Compound  Symmetry  Case  Theory  Formation energy [eV]
hexagonal Ti4CuGaN2  P-6m2  point defect Ga_N^{0}, 32-atom cell, from the pure elements  DFT (PBEsol)  7.77